Computed values

crystal  system  method  remark  decrease in IR intensity per cell (single-line equivalent, matched by peak height) [km/mol]
amorphous SiO2 slab bearing 4.1 OH per square nanometer of surface  loss peak (mostly the O-H stretch of hydrogen-bonded OH bonded to Si) in the infrared difference spectrum (after less before, reacting groups only, field normal to the surface, 20 cm-1 line width) of the step O-H* + O-HfBr3* → (O)2HfBr2* + HBr (earlier: HfBr4 binds at O-H and loses Br as HBr), supercell cross-section 1.5 nm²  r2SCAN+rVV10  not checked against measurements; one small patch, and a learned potential made the glass; the product may have lower forms  22
(001)-oriented silicon (2×1 surface, bare apart from the active site)  loss peak (mostly the Sn-H stretch of SnH bonded to three Si) in the infrared difference spectrum (after less before, reacting groups only, field normal to the surface, 20 cm-1 line width) of the step H* + H* → H2(g) (at the two atoms of one dimer (Si-H and Sn-H)), supercell cross-section 2.4 nm²  r2SCAN+rVV10  not checked against measurements; the product may have lower forms  39